Formula  Space group  Functional  Lowest optical phonon frequency at Γ (imaginary shown as negative) [cm⁻¹]
InTa3B8  P6/mmm  PET-OMat-S (machine-learned potential)  -46.80